Simulation summary

H1 S2 V1 (R3m), +3% uniaxial strain along [1-100], other dimensions held; LDA; hole effective mass mh* harmonically averaged over directions 2.036 m₀
O8 Se3 Te1 (C2); PBEsol (remark: doubtful); hole effective mass mh* harmonically averaged over directions 2.510 m₀
As2 O6 Ra1 (P-31m); PBEsol; hole effective mass mh* harmonically averaged over directions 2.135 m₀
C4 O2 Se4 (P21/c), -0.75% biaxial strain in the (010) plane; EV93; hole effective mass mh* harmonically averaged over directions 3.831 m₀